formula  case  method  remark  result
gas-phase ligand exchange between SnCl$_{2}$ and SiF$_{4}$ to form SnClF and SiClF$_{3}$  -  PBE0-D3(BJ)//ωB97X-D3(BJ)  not checked against measurements  transition-state enthalpy at 298 K (relative to the separated reactants, singlet path, step 1 of 2) 51.2 kJ/mol
gas-phase ligand exchange between ReF$_{6}$ and AlH(CH$_{3}$)$_{2}$ to form ReHF$_{5}$ and Al(CH$_{3}$)$_{2}$F  -  PBE0-D3(BJ)//ωB97X-D3(BJ)  not checked against measurements; strong spin-orbit coupling is left out  transition-state enthalpy at 298 K (relative to the separated reactants, doublet path, step 2 of 2) -127.1 kJ/mol
gas-phase ligand-transfer reaction leading from TaBr$_{5}$ + Al(N(CH$_{3}$)$_{2}$)3 to Ta(N(CH$_{3}$)$_{2}$)Br$_{4}$ + Al(N(CH$_{3}$)$_{2}$)2Br  -  PBE0-D3(BJ)//ωB97X-D3(BJ)  not checked against measurements  transition-state enthalpy at 298 K (relative to the separated reactants, singlet path, step 2 of 2) -100.5 kJ/mol
gas-phase ligand exchange Rh(Me-amd)(CO)2 + Al(CH3)3 → Rh(CH3)(CO)2 + Al(Me-amd)(CH3)2  Me-amd: N,N'-dimethylacetamidinate  PW6B95-D3(BJ)//ωB97X-D3(BJ)  not checked against measurements; one step's saddle wasn't found in DFT  transition-state enthalpy at 298 K (relative to the separated reactants, singlet path, step 1 of 2) -53.1 kJ/mol
gas-phase ligand exchange between HfCl$_{4}$ and BBr$_{3}$ to form HfBrCl$_{3}$ and BBr$_{2}$Cl  -  PW6B95-D3(BJ)//ωB97X-D3(BJ)  not checked against measurements  transition-state enthalpy at 298 K (relative to the separated reactants, singlet path, step 2 of 2) -4.3 kJ/mol
gas-phase ligand exchange between RhF$_{6}$ and Ga(CH$_{3}$)$_{3}$ to form Rh(CH$_{3}$)F$_{5}$ and Ga(CH$_{3}$)$_{2}$F  -  r2SCAN-D4//ωB97X-D3(BJ)  not checked against measurements; one step's saddle wasn't found in DFT  transition-state enthalpy at 298 K (relative to the separated reactants, quartet path, step 1 of 2) -248.4 kJ/mol
gas-phase ligand exchange between Nb(CH$_{3}$)$_{3}$Cl$_{2}$ and Zn(C$_{2}$H$_{5}$)$_{2}$ to form Nb(C$_{2}$H$_{5}$)(CH$_{3}$)$_{3}$Cl and Zn(C$_{2}$H$_{5}$)Cl  -  PW6B95-D3(BJ)//ωB97X-D3(BJ)  not checked against measurements; DFT didn't confirm the whole path; the saddle lies below the separated products; a lower saddle may exist; part of the path wasn't followed, so the barrier may be higher  transition-state enthalpy at 298 K (relative to the separated reactants, singlet path) 11.0 kJ/mol
gas-phase ligand exchange between PtF$_{6}$ and SiH$_{2}$Cl$_{2}$ to form PtClF$_{5}$ and SiH$_{2}$ClF  -  PW6B95-D3(BJ)//ωB97X-D3(BJ)  not checked against measurements; a lower saddle may exist; strong spin-orbit coupling is left out  transition-state enthalpy at 298 K (relative to the separated reactants, triplet path, step 1 of 2) -70.0 kJ/mol
the gas-phase ligand exchange Ir(Me-amd)(CO)2 + SiH3N(CH3)2 → Ir(N(CH3)2)(CO)2 + SiH3N(C(CH3)(NCH3))(CH3)  Me-amd: N,N'-dimethylacetamidinate  PBE0-D3(BJ)//ωB97X-D3(BJ)  not checked against measurements; a far lower saddle may exist  transition-state enthalpy at 298 K (relative to the separated reactants, singlet path, step 2 of 2) 68.9 kJ/mol
Cu(acac)2 + SiCl$_{4}$ → Cu(acac)Cl + SiCl$_{3}$OC(CH$_{3}$)(CHC(CH$_{3}$)(O)) (gas phase)  acac: acetylacetonate  PW6B95-D3(BJ)//ωB97X-D3(BJ)  not checked against measurements  transition-state enthalpy at 298 K (relative to the separated reactants, doublet path, step 2 of 2) 20.9 kJ/mol
gas-phase ligand exchange between WH$_{2}$F$_{4}$ and AlH$_{3}$ to form WH$_{3}$F$_{3}$ and AlH$_{2}$F  -  PW6B95-D3(BJ)//ωB97X-D3(BJ)  not checked against measurements; part of the path wasn't followed, so the barrier may be higher  transition-state enthalpy at 298 K (relative to the separated reactants, singlet path) -70.6 kJ/mol
the gas-phase silylation Rh(acac)(cod) + SiHCl3 → Rh(SiCl3)(cod) + Hacac  Hacac: acetylacetone (enol), acac: acetylacetonate, cod: 1,5-cyclooctadiene  PBE0-D3(BJ)//ωB97X-D3(BJ)  not checked against measurements  transition-state enthalpy at 298 K (relative to the separated reactants, singlet path, step 1 of 2) 18.4 kJ/mol
gas-phase ligand exchange between IrH$_{3}$F$_{3}$ and SiH$_{4}$ to form IrH$_{4}$F$_{2}$ and SiH$_{3}$F  -  CCSD(T)//ωB97X-D3(BJ)  not checked against measurements; DFT didn't confirm the whole path; a species has a lower, rearranged form; strong spin-orbit coupling is left out; a species is a high-lying quartet, not what would really form; its basis overbinds saddles with such heavy atoms, so the barrier is probably too low  transition-state enthalpy at 298 K (relative to the separated reactants, quartet path, step 1 of 2) -43.5 kJ/mol
the gas-phase ligand exchange Ir(Me-amd)(CO)2 + Al(CH3)3 → Ir(CH3)(CO)2 + Al(Me-amd)(CH3)2  Me-amd: N,N'-dimethylacetamidinate  r2SCAN-D4//ωB97X-D3(BJ)  not checked against measurements; one step's saddle wasn't found in DFT  transition-state enthalpy at 298 K (relative to the separated reactants, singlet path, step 1 of 2) -33.3 kJ/mol
the gas-phase ligand exchange RuOF4 + SiH2Cl2 → RuOClF3 + SiH2ClF  -  r2SCAN-D4//ωB97X-D3(BJ)  not checked against measurements; DFT didn't confirm the whole path; a lower saddle may exist  transition-state enthalpy at 298 K (relative to the separated reactants, singlet path, step 2 of 2) 18.1 kJ/mol
the gas-phase protolysis TaI5 + HN(CH3)2 → Ta(N(CH3)2)I4 + HI  -  r2SCAN-D4//ωB97X-D3(BJ)  the same calculation in ωB97M-V missed its lab check on activation energies; part of the path wasn't followed, so the barrier may be higher  transition-state enthalpy at 298 K (relative to the separated reactants, singlet path, step 2 of 2) -1.2 kJ/mol
gas-phase ligand exchange Pt(acac)2 + Al(CH3)2Cl → Pt(acac)Cl + Al(acac)(CH3)2  acac: acetylacetonate  PW6B95-D3(BJ)//ωB97X-D3(BJ)  not checked against measurements; a run didn't converge  transition-state enthalpy at 298 K (relative to the separated reactants, singlet path, step 1 of 2) -13.9 kJ/mol
gas-phase ligand exchange between WO(CH$_{3}$)Cl$_{3}$ and Al(CH$_{3}$)$_{3}$ to form WO(CH$_{3}$)$_{2}$Cl$_{2}$ and Al(CH$_{3}$)$_{2}$Cl  -  PBE0-D3(BJ)//ωB97X-D3(BJ)  not checked against measurements; DFT didn't confirm the whole path  transition-state enthalpy at 298 K (relative to the separated reactants, singlet path, step 2 of 2) -28.7 kJ/mol
insertion MoOCl$_{3}$(g) + SiF$_{2}$(g) → MoO(SiClF$_{2}$)Cl$_{2}$(g)  -  ωB97M-V//ωB97X-D3(BJ)  this method missed its lab check on activation energies  transition-state enthalpy at 298 K (relative to the separated reactants, doublet path, step 2 of 2) -105.5 kJ/mol
gas-phase addition Mo((CH3)3CN)2Cl2 + BH3 → MoH(BH2NC(CH3)3)((CH3)3CN)Cl2  -  PW6B95-D3(BJ)//ωB97X-D3(BJ)  not checked against measurements  transition-state enthalpy at 298 K (relative to the separated reactants, singlet path, step 2 of 2) -94.2 kJ/mol
the gas-phase ligand exchange Pt(CH2CHCH2)2 + BH3 → PtH(CH2CHCH2) + BH2CH2CHCH2  -  ωB97M-V//ωB97X-D3(BJ)  not checked against measurements  transition-state enthalpy at 298 K (relative to the separated reactants, singlet path, step 1 of 2) 8.0 kJ/mol
the gas-phase ligand exchange PtF6 + BCl3 → PtClF5 + BCl2F  -  ωB97M-V//ωB97X-D3(BJ)  not checked against measurements; strong spin-orbit coupling is left out  transition-state enthalpy at 298 K (relative to the separated reactants, triplet path, step 2 of 2) -76.3 kJ/mol
the gas-phase oxygen transfer Rh(EtCp) + N2O → RhO(EtCp) + N2  -  PW6B95-D3(BJ)//ωB97X-D3(BJ)  the same calculation in ωB97M-V missed its lab check on activation energies; spin-contaminated; part of the path wasn't followed, so the barrier may be higher; a far lower saddle may exist  transition-state enthalpy at 298 K (relative to the separated reactants, singlet path) 9.6 kJ/mol
gas-phase insertion MoH2(EtCp)2 + SiH2 → MoH(EtCp)2(SiH3)  -  r2SCAN-D4//ωB97X-D3(BJ)  the same calculation in ωB97M-V missed its lab check on activation energies  transition-state enthalpy at 298 K (relative to the separated reactants, singlet path, step 1 of 2) -120.0 kJ/mol
protonolysis reaction TaI5 + (CH3)2NNH2 → Ta(CH3N(CH3)NH)I4 + HI in the gas phase  -  ωB97M-V//ωB97X-D3(BJ)  this method missed its lab check on activation energies  transition-state enthalpy at 298 K (relative to the separated reactants, singlet path, step 2 of 2) -38.3 kJ/mol
gas-phase reaction Ru(C2H5)Cp(CO)2 + C6H5OH → Ru(OC6H5)Cp(CO)2 + C2H6  second reactant: a molecular model of a phenolic hydroxyl; surface modeled: an oxidised carbon mask, or a resist  ωB97M-V//ωB97X-D3(BJ)  not checked against measurements  transition-state enthalpy at 298 K (relative to the separated reactants, singlet path, step 2 of 2) 84.8 kJ/mol
insertion NbF$_{5}$(g) + GeH$_{2}$(g) → Nb(GeH$_{2}$F)F$_{4}$(g)  -  PW6B95-D3(BJ)//ωB97X-D3(BJ)  the same calculation in ωB97M-V missed its lab check on activation energies  transition-state enthalpy at 298 K (relative to the separated reactants, singlet path, step 2 of 2) -72.1 kJ/mol
gas-phase oxidative addition Mo(EtCp)2 + SiH4 → MoH(EtCp)2(SiH3)  -  PBE0-D3(BJ)//ωB97X-D3(BJ)  the same calculation in ωB97M-V missed its lab check on activation energies; part of the path wasn't followed, so the barrier may be higher  transition-state enthalpy at 298 K (relative to the separated reactants, triplet path) 30.9 kJ/mol
gas-phase ligand exchange Ni(Me-amd)2 + SiH2Cl2 → Ni(Me-amd)Cl + SiH2ClN(C(CH3)(NCH3))(CH3)  Me-amd: N,N'-dimethylacetamidinate  PBE0-D3(BJ)//ωB97X-D3(BJ)  not checked against measurements  transition-state enthalpy at 298 K (relative to the separated reactants, triplet path, step 2 of 2) -21.1 kJ/mol
the gas-phase ligand exchange PtH(CH3)(CO)2 + SiH4 → PtH2(CO)2 + SiH3CH3  -  r2SCAN-D4//ωB97X-D3(BJ)  not checked against measurements; DFT didn't confirm the whole path  transition-state enthalpy at 298 K (relative to the separated reactants, singlet path, step 1 of 2) 60.0 kJ/mol
gas-phase ligand exchange between TaI$_{5}$ and TiCl$_{4}$ to form TaClI$_{4}$ and TiCl$_{3}$I  -  ωB97M-V//ωB97X-D3(BJ)  not checked against measurements  transition-state enthalpy at 298 K (relative to the separated reactants, singlet path, step 2 of 2) -16.0 kJ/mol
the gas-phase protolysis Pt(MeCp)(CH3)2I + HI → Pt(MeCp)(CH3)I2 + CH4  -  r2SCAN-D4//ωB97X-D3(BJ)  the same calculation in ωB97M-V missed its lab check on activation energies  transition-state enthalpy at 298 K (relative to the separated reactants, singlet path, step 1 of 2) 82.1 kJ/mol